DFT results

formula & case & theory & remark & result \\
\hline
a-SiO$_2$ surface, F surface density 4.1 nm⁻² & ligand transfer F* + Hacac → acac* + HF, which hands acac to a top Si atom (originally bonded to 3 O and 1 F), 1.45 nm² surface cell & RPBE//r2SCAN+rVV10 & r2SCAN+rVV10 missed its lab check on barriers; a higher saddle may lie on the way; one patch of a glass that a learned potential made & activation barrier (from the adsorbed state) 1.01 eV; transition-state energy (relative to the separated reactants) 1.41 eV; reverse barrier (from the adsorbed products) 0.30 eV; overall barrier (largest rise from any state to a later one, desorption included) 1.43 eV \\
otherwise H-covered Si(110) & reaction Cl* + H* → HCl(g) (recombinative desorption) at two bonded surface atoms (Si-Cl and Si-H), 1.25 nm² cell & RPBE//r2SCAN+rVV10 & r2SCAN+rVV10 missed its lab check on barriers & activation barrier 2.55 eV; reverse barrier (from the adsorbed products) 0.02 eV; overall barrier (largest rise from any state to a later one, desorption included) 2.55 eV \\
amorphous TiO2 with 4.1 OH per nm² & reaction C3H9OSi* + H2O → C3H10OSi + OH* at a full inhibitor layer of (dimethylamino)trimethylsilane (bound by SiMe3(NMe2) + H* → SiC3H9* + C2H7N; 3.4 per nm²), 1.46 nm² cell & HSE06-D3(BJ)//r2SCAN+rVV10 & r2SCAN+rVV10 missed its lab check on layers' densities and losses; one patch of a glass that a learned potential made & activation barrier (from the adsorbed state) 0.86 eV; transition-state energy (relative to the separated reactants) 0.47 eV; reaction energy (from the separated reactants to the adsorbed products) 0.37 eV; reaction energy (from the separated reactants to the separated products) 0.81 eV; desorption energy of the gaseous product 0.44 eV \\
clean Si(001)-(2×1) with its surface layer replaced by Ge & reaction As (second layer) + Ge (top layer) → As (top layer) + Ge (second layer) (direct exchange between the top two layers; the two bonded atoms swap places directly, with no adatom or vacancy to help), 2.36 nm² surface cell & RPBE//r2SCAN+rVV10 & not checked against measurements; its electronic state is in doubt & activation barrier 1.25 eV; reverse barrier 1.66 eV \\
clean GaAs(001)(2×4)-β2 & reaction H2O(g) → OH* + H* (dissociative adsorption) at the two atoms of one dimer (bare As and bare As), dimer in the top layer, surface cell of 2.55 nm² & r2SCAN+rVV10 & this method missed its lab check on barriers & activation barrier (from the adsorbed state) 3.00 eV; transition-state energy (relative to the separated reactants) 2.11 eV; reverse barrier 1.05 eV \\
β-Si$_3$N$_4$ (0001) surface with NH$_2$ and NH densities of 6.0 and 6.0 nm⁻², respectively & reaction N-H* + AlEt3 → N-AlEt2* + C2H6 (first ligand exchange), 1.50 nm² surface cell & HSE06-D3(BJ)//r2SCAN+rVV10 & r2SCAN+rVV10 missed its lab check on barriers & activation barrier (from the adsorbed state) 1.20 eV; transition-state energy (relative to the separated reactants) -0.52 eV; reverse barrier (from the adsorbed products) 1.26 eV \\
hydroxylated monoclinic HfO2(001), with 7.6 bridging OH per nm² & reaction O-H* + (O)2Hf(NMe2)2* → (O)3Hf(NMe2)* + HNMe2 (later ligand exchange; following O-H* + Hf(NMe2)4 → O-Hf(NMe2)3* + HNMe2 and then O-H* + O-Hf(NMe2)3* → (O)2Hf(NMe2)2* + HNMe2; the grafted Hf is bonded to three O of the surface), 1.06 nm² cell & RPBE//r2SCAN+rVV10 & r2SCAN+rVV10 missed its lab check on barriers; may be largely strain & activation barrier 0.15 eV; reverse barrier (from the adsorbed products) 1.25 eV; overall barrier (largest rise from any state to a later one, desorption included) 0.21 eV \\
bare TiN(100) slab & reaction SiMe2(tBu)(NMe2) → C8H20NSi* + H* (by C-H scission, on the surface's metal atoms; SiMe2(tBu)(NMe2) = (tert-butyl)(dimethylamino)dimethylsilane), 1.16 nm² supercell & RPBE//r2SCAN+rVV10 & r2SCAN+rVV10 missed its lab check on barriers & activation barrier (from the adsorbed state) 1.94 eV; transition-state energy (relative to the separated reactants) 2.75 eV \\
Mo(110) bearing 0.9 terrace F per nm² & etch step *Mo + *F → MoF(g) (the Mo is an adatom, and takes F from the terrace), 1.12 nm² surface cell & RPBE//r2SCAN+rVV10 & not checked against measurements; a higher saddle may lie on the way & activation barrier 0.31 eV; reverse barrier (from the adsorbed products) 0.25 eV \\
InN(0001)-(2×2):H with N adatoms & reaction Mg(C5H5)2(g) + H* → MgC5H5* + C5H6(g) (exchange with a surface group; the molecule's C atom bonds to the surface group's H atom, and the rest of the molecule stays on the surface) at a surface N adatom, 1.30 nm² surface cell & HSE06-D3(BJ)//r2SCAN+rVV10 & not checked against measurements; a barrierless path may exist; a higher saddle may lie on the way; the saddle covers only a later part of the step & activation barrier (from the adsorbed state) 1.63 eV; transition-state energy (relative to the separated reactants) 0.18 eV; reverse barrier (from the adsorbed products) 0.36 eV; overall barrier (largest rise from any state to a later one, desorption included) 2.06 eV \\
H$_{12}$Si$_{108}$ model of a-Si:H with 10% H & reaction Si-Si + NH3 → Si-NH2 + H-Si of one molecule with one Si-Si bond, at one 2.48 Å bond picked for a low transition state, with the attacked Si bonded to 1 H and 3 Si, and the leaving Si to 4 Si at angles of 101°, 118° and 126° to the bond & r2SCAN on r2SCAN+rVV10 geometries & barely checked against measurements; a learned potential made the glass; other bonds change too; probably about 0.2 eV too low, to judge by coupled cluster on molecules; the highest of 2 saddles; includes the molecule's move from another atom, where it may react more easily & activation barrier (from the molecule's lowest state beside the bond) 1.46 eV \\
bare tungsten(110) & reaction Ru(EtCp)(NC4H4) → C11H12NRu* + H* (by C-H scission; Ru(EtCp)(NC4H4) = (ethylcyclopentadienyl)(pyrrolyl)ruthenium), 1.13 nm² supercell & RPBE//r2SCAN+rVV10 & r2SCAN+rVV10 missed its lab check on barriers; crowded by its periodic images; the adsorbed molecule has a nearly broken bond & activation barrier (from the adsorbed state) 1.22 eV \\
fluorinated wurtzite ZnO(10-10), with 11.9 F per nm² & ligand transfer F* + B(CH3)3 → CH3* + BF(CH3)2, which hands CH3 to a top Zn atom (originally bonded to 4 F and 1 O), 1.34 nm² cell & ωB97M-V//r2SCAN+rVV10 & r2SCAN+rVV10 missed its lab check on barriers; the surface is metastable, as it has a lower form & activation barrier (from the adsorbed state) 0.65 eV; transition-state energy (relative to the separated reactants) 0.17 eV; reverse barrier (from the adsorbed products) 0.81 eV; overall barrier (largest rise from any state to a later one, desorption included) 0.65 eV \\
bare ruthenium(0001) & reaction CF3C2H4SH → C3H4F3S* + H* (by C-H scission), 1.01 nm² supercell & optB88-vdW//r2SCAN+rVV10 & r2SCAN+rVV10 missed its lab check on barriers & activation barrier (from the adsorbed state) 0.71 eV; transition-state energy (relative to the separated reactants) -0.90 eV \\
2×1-reconstructed clean Ge(001) surface at +1.5% biaxial in-plane strain & reaction Ge2H6(g) → GeH3* + GeH3* (dissociative adsorption; the two halves go to the two atoms of one dimer) at whichever two nearby dimer atoms give the lowest path (bare Ge and bare Ge), 2.64 nm² surface cell & r2SCAN+rVV10 & this method missed its lab check on barriers; a lower path may exist & activation barrier (from the adsorbed state) 0.68 eV; transition-state energy (relative to the separated reactants) 0.07 eV; reverse barrier 2.05 eV; overall barrier (largest rise from any state to a later one) 0.68 eV \\
hydrogenated amorphous silicon nitride (SiN:H) with 20% H (modelled as Si44N62H26) & reaction Si-N + H2O → Si-OH + H-N of one molecule with one Si-N bond, at one 1.8 Å bond picked as typical, with the attacked Si bonded to 4 N, and the leaving N to 3 Si at angles of 113° and 140° to the bond & rev-vdW-DF2 on r2SCAN+rVV10 geometries & barely checked against measurements; the glass is a bond-switching model; probably about 0.2 eV too low, to judge by coupled cluster on molecules; the attacked bond doesn't fully break & activation barrier (from the molecule's lowest state beside the bond) 2.20 eV \\